Simulation summary

formula	symmetry	theory	remark	magnetic moment per atom [Bohr magnetons per atom]
Ba2O3	P4/mmm	DFT-r2SCAN	-	0.00
TbRh2Zn	Fm-3m	DFT-PBE	4f moments left out	0.00
CrOF	P2_1/c	r²SCAN+U	-	0.00
AlNaSe2	I-42d	DFT-HSE06	-	0.00
elpasolite CoNaK2F6	-	r²SCAN+rVV10	-	0.00
W2Ho3B10	P6/mmm	DFT-PBE	4f moments left out	0.00
NiYLi2Si2	Cmcm	DFT-PBE	-	0.00
beta-molybdenum trichloride	-	r²SCAN+rVV10	-	0.00
LaNpF6	Amm2	DFT-r2SCAN	the magnetic order is undecided	0.50
LiCuC2N2	P3m1	DFT-r2SCAN	-	0.00
K4MnO3I2	C2/m	DFT-r2SCAN	-	0.00
VScF6	R-3	r²SCAN+U	the magnetic order is undecided	0.25
Os2ScO6	P4_2/mnm	DFT-r2SCAN	-	0.00
Ba2LuMoO6	Immm	r²SCAN+U	-	0.00
TaNF	Pmmn	DFT-r2SCAN	-	0.00
Nb4CoSi	P4/mcc	DFT-r2SCAN	-	0.00
Cu2HgPdO4	C2	DFT-r2SCAN	-	0.00
manganese oxyhydroxide (MnO(OH))	P2_1	DFT-r2SCAN	-	0.00
Re2Dy3B10	P2/m	DFT-PBE	4f moments left out	0.00
AuCl2	P-1	r²SCAN+D4	-	0.00
TaLi3S4	Pmn2_1	DFT-r2SCAN	-	0.00
USbS	P4/nmm	DFT-r2SCAN	the magnetic order is undecided	0.94
Hf2SbO6	P-1	DFT-r2SCAN	-	0.00
PrNaTe2	Fd-3m	DFT-PBE	4f moments left out	0.00